formula & symmetry & case & theory & result \\
\hline
Al3Ni2 & Immm & biaxial ε∥ = +2%, (100) plane & WC & computed VBM–CBM gap 0.00 eV \\
V3GaO6 & R3 & - & LDA & magnetic moment 0.60 μB per atom \\